Simulation summary

Formula, Symmetry, System, Theory, Remark, γ_surf [J/m2]
W₂Be₃Si(0001) surface, "R3̄m, rhombohedral", -, r²SCAN, -, 2.33
Co₄Si₃P(31̄2̄1) surface, "R3, rhombohedral", spin-paired calculation, r²SCAN, -, 1.52
In₂₀Sn₃N₂₄(112̄0) surface, "P31m, trigonal", -, r²SCAN, -, 1.41
MnRhP(101̄0) surface, "P6̄2m, hexagonal", -, r²SCAN, -, 1.54
CaMgW₂N₄(0001) surface, "P3̄m1, trigonal", -, r²SCAN+rVV10, may be polar, 3.88
Ti₂Mo₂GeC₃(101̄0) surface, "P6₃/mmc, hexagonal", -, r²SCAN, -, 1.86
Sm₂BeGa₂O₇(111) surface, "P4̄2₁m, tetragonal", -, r²SCAN, may be polar, 1.39
Na₂₃Sb₇S₃₂(101) surface, "C2, monoclinic", -, r²SCAN, -, 0.27
Na₅Ta₁₂N₂₀(153̄) surface, "C2/m, monoclinic", -, r²SCAN, -, 0.98
Fe₂Co₄Pt₉Al(112) surface, "P4/mmm, tetragonal", -, r²SCAN, -, 2.10
Cu₆Zn₇Al₄Se₁₆(210) surface, "I4̄3m, cubic", -, r²SCAN, perhaps lowered by a distortion, 0.59
AcAl₃(101̄1) surface, "P6₃/mmc, hexagonal", -, r²SCAN, -, 1.12